Bi<sub>2</sub>S<sub>3</sub>O<sub>12</sub> (#148), (0001) face, outermost layer Bi, subsurface 3 O | r2SCAN | Bi surface-atom displacement along the outward normal, referenced to the slab center -0.91 Å
CsSH (I4/m), (211) surface, ending in H over Cs2S2, H and H | r²SCAN+rVV10 | H surface-atom displacement along the outward normal, referenced to the slab center 0.60 Å
YRh<sub>5</sub> intermetallic (#191), (10-11) face, outermost layer a half-occupied layer of Rh, subsurface Rh and YRh<sub>2</sub> | r2SCAN | Rh surface-atom displacement along the outward normal, referenced to the slab center -0.08 Å
YCu<sub>4</sub>Au intermetallic (#216), (100) face, outermost layer a half-occupied layer of Au, subsurface 2 Cu | r2SCAN | Au surface-atom displacement along the outward normal, referenced to the slab center -0.34 Å
MgHf<sub>2</sub>Pt<sub>2</sub> intermetallic (#127), (201) face, outermost layer Pt, subsurface Hf | r2SCAN | Pt surface-atom displacement along the outward normal, referenced to the slab center -0.24 Å
Y<sub>2</sub>Co intermetallic (#12), (10-1) face, outermost layer Y, subsurface Y and Co | r2SCAN | Y surface-atom displacement along the outward normal, referenced to the slab center -0.30 Å
Cs<sub>3</sub>TiCl<sub>6</sub> (cesium titanium chloride) (#15), (100) face, outermost layer a half-occupied layer of TiCl<sub>2</sub>, subsurface Cl | r²SCAN+U+rVV10 | Cl surface-atom displacement along the outward normal, referenced to the slab center 0.31 Å | Ti surface-atom displacement along the outward normal, referenced to the slab center -0.61 Å
Ba<sub>2</sub>W<sub>3</sub>O<sub>10</sub> (barium tungsten oxide) (#12), (100) face, outermost layer a half-occupied layer of O, subsurface O | r²SCAN+U | O surface-atom displacement along the outward normal, referenced to the slab center 0.01 Å
tetragonal YOF, (100) face, outermost layer a half-occupied layer of YOF, subsurface YOF | r2SCAN | O surface-atom displacement along the outward normal, referenced to the slab center -0.06 Å | Y surface-atom displacement along the outward normal, referenced to the slab center -0.25 Å | F surface-atom displacement along the outward normal, referenced to the slab center -0.10 Å
KOH (#14), (001) face, outermost layer H, subsurface O | r2SCAN | H surface-atom displacement along the outward normal, referenced to the slab center 0.37 Å
RuBaO<sub>4</sub>F (#2), (021) face, outermost layer O, subsurface O, O, O and BaRuF | r2SCAN | O surface-atom displacement along the outward normal, referenced to the slab center 0.08 Å
Ni(OH)2 (P-3m1), (0001) surface, ending in H over O | r²SCAN+U+rVV10 | H surface-atom displacement along the outward normal, referenced to the slab center -0.01 Å